DFT results

At the r²SCAN molecular dynamics level, the recoil ejection of AlF from the surface of fluorinated α-Al2O3(0001), with 15.3 bridging F per nm², then modified (O replaced by 2 F: 4.4 per nm²) (kick along the outward normal to the group AlF as a whole with ligands that it shared with its neighbours, which has 5 Al-F and 1 F-Al bonds to the surface and whose Al lies 1.17 Å below the highest atom, 1.37 nm² cell at 0 K, one trajectory after a recoil of 10.09 eV) shows an AlF3 exit angle relative to the normal as it clears the surface of 22 degrees, an in-plane translational energy of AlF3 on leaving the surface of 0.09 eV, a rovibrational kinetic energy of AlF3 as it clears the surface of 0.65 eV, an E_kin of the slab at the instant the ejected AlF3 clears the surface of 1.94 eV and a maximum displacement magnitude among slab atoms when the AlF3 has just cleared the surface of 3.46 Å.
According to r²SCAN molecular dynamics, the recoil ejection of MoH from the surface of molybdenum (110) (clean starting surface, added hydrogen coverage 14.3 nm⁻²) (kick along the outward normal to the group MoH as a whole with ligands that it shared with its neighbours, which has 10 Mo-Mo, 2 Mo-H and 2 H-Mo bonds to the surface and whose Mo lies 1.08 Å below the highest atom, 0.84 nm² cell at 0 K, one trajectory after a recoil of 8.426 eV) has an outgoing angle θ_out measured from the normal as the Mo gets clear of the surface of 27 degrees, an in-plane kinetic energy of Mo on leaving the surface of 0.07 eV, a substrate kinetic energy as the molybdenum atom escapes from the surface of 0.40 eV and a max atomic displacement (slab atoms, at the time of Mo escape) of 0.64 Å.
According to r²SCAN molecular dynamics, the recoil ejection of F from the surface of dimerized Si(100) (2×1) precovered with one H per dimer atom and loaded with an additional 2.5 HF per nm² (kick along the outward normal to the F atom, which has 1 F-Si bond to the surface and is outermost, 1.18 nm² cell at 0 K, one trajectory after a recoil of 5.077 eV) (remark: may be off, as the trajectory didn't conserve energy well) has a F3Si exit angle relative to the normal as it clears the surface of 29 degrees, an in-plane translational energy of F3Si on leaving the surface of 0.07 eV, a rovibrational kinetic energy of F3Si as it clears the surface of 0.85 eV, an E_kin of the slab at the instant the ejected F3Si clears the surface of 0.24 eV and a maximum displacement magnitude among slab atoms when the F3Si has just cleared the surface of 0.48 Å.
At the r²SCAN molecular dynamics level, the recoil ejection of GaCl from the surface of GaN(0001) carrying 3 Cl per 4 outermost Ga (kick along the outward normal to the group GaCl as a whole with ligands that it shared with its neighbours, which has 3 Ga-N, 1 Ga-Cl and 1 Cl-Ga bonds to the surface and whose Ga lies 2.12 Å below the highest atom, 1.05 nm² cell at 0 K, one trajectory after a recoil of 8.724 eV) (remark: may be off, as the trajectory didn't conserve energy well) shows a GaCl3 exit angle relative to the normal as it clears the surface of 40 degrees, an in-plane translational energy of GaCl3 on leaving the surface of 0.31 eV, a rovibrational kinetic energy of GaCl3 as it clears the surface of 0.92 eV, an E_kin of the slab at the instant the ejected GaCl3 clears the surface of 0.83 eV and a maximum displacement magnitude among slab atoms when the GaCl3 has just cleared the surface of 1.28 Å.